DFT results

Calculations on an O vacancy near the o-HfO2(100)/a-SiO2 interface (orthorhombic HfO2 side, distance to interface 1 = 0.7 Å) with r2SCAN (remark: one site in one model; a metastable level in HSE06; the defect moves or rebonds away from this site; the same calculation in HSE06 missed its lab check) yield a transition level above valence band of orthorhombic HfO2 (+2/+1) of 4.78 eV.